DFT results

formula, system, theory, remark, intensity-weighted band centre (harmonic) [cm⁻¹]
clean low-quartz SiO2(0001) terminated by siloxane bridges, "band of the antisymmetric deformation of CH3 bonded to Si (6 modes per cell) at the reacting site after the step SiMe3(NMe2) → SiMe3* + NMe2*, computational cell 1.4 nm² in area", PBEsol, such values missed their lab check in r2SCAN+rVV10; the product may have lower forms, 1383